First-principles data

Crystal & Case & Functional & Minimum bond length from adsorbed-species titanium to surface aluminum [Å] & r(Ti–F) within the adsorbate [Å] \\
\hline
TiF adsorbed on Al-terminated γ-TiAl(110) precovered with 17.5 Al per nm² & 1.37 nm² cell & rev-vdW-DF2 & 2.74 & 1.79 \\